## hcp Ar, at p = 2 GPa
rVV10 results
volume per atom: 28.0 Å^3/atom

## Cd<sub>2</sub>SSe<sub>2</sub>TeZn<sub>2</sub> in Amm2
PBEsol results
volume per atom: 25.7 Å^3/atom